Computed values

In experiments on InSb (zincblende, F-43m), the formation enthalpy is -30.5 kJ/mol (300 K). At the MS2 level, wurtzite indium antimonide [P63mc] shows a ΔHf of -0.07 eV/atom.
According to HSEsol+SOC, Ba2SrS3 [Immm] has a computed E_gap of 3.03 eV.
According to HSE06, the CaBiO2I(100) surface [I4mm] (6.0 Å thick layer) has an E_vac − E_VBM of 4.57 eV.
At the r2SCAN level, Br substituting for Se in Cs4KCuO2Se [P4/mmm] (1 in 4) shows a ΔE_sub of 0.08 eV.
According to BLYP, substitutional antimony on the lead site (Sb(Pb)) (site 2 of 2) in Pb4Sn3Se7 [C2/m] (1 in every 12 substituted) has a computed energy of the lowest unoccupied state relative to the highest occupied state of 0.000 eV.
At the HSE06 level, a neutral N vacancy (site 3 of 5) in In4GaN5 [R3m] (30-atom cell) shows a computed energy of the lowest unoccupied state relative to the highest occupied state of 0.000 eV.
At the SCAN+rVV10 level, neutral lithium at an interstitial site (Li(i)) in ordered Sc0.125In0.875N [C2/m] (32-atom supercell, referenced to the pure elements) (remark: doubtful: it includes the strain energy of another functional's geometry) shows a ΔEf of 2.51 eV.
At the mBEEF level, a neutral polonium antisite on the copper site (Po(Cu)) in Ra2CuPoO6 [Fm-3m] (40 atoms per supercell) shows a N(E) within ~0.4 eV of EF of 0.157 states/eV per atom.
At the r2SCAN level, a neutral Si-on-Zn antisite in LaZnAl2Si [I4mm] (25-atom cell) shows an average outward relaxation of the first-neighbor shell around the defect of 0.041 Å and a maximum host-atom displacement Δr_max of 0.050 Å.
According to r2SCAN, a neutral Ga-on-Mg antisite (next to 8 Mg and 4 Sn) in Mg6GaSn [P4/mmm] (32-atom cell, from the pure elements) has a ΔEf of 0.26 eV.
According to HSE06, InGa4As4Sb [Cm] has a computed E_gap of 0.69 eV.
At the PBEsol level, the CdC4N2H4Cl2(100) surface [C2/m] (17.3 Å thick layer) shows an E_vac − E_VBM of 6.41 eV.
At the GAM level, the indium arsenate(110) surface [I41/amd] (9.7 Å thick layer) shows an E_vac − E_VBM of 7.76 eV.
At the Stillinger-Weber (force field) level, Zn2Hg2SSeTe2 [Pmm2] shows a cell volume per atom of 27.2 A^3/atom.
According to HSE06, the Be2HgZn3S6(100) surface [C2] (16.7 Å thick layer) has a computed direct band gap of 3.209 eV.
At the PBEsol+DMFT level, the PtNiO2(11-20) surface [R-3m] (7.1 Å thick layer) (remark: not the ground state) shows a largest persistent d-electron local moment in the paramagnet of 1.756 μB and a maximum instantaneous local moment of a d shell of 1.844 μB.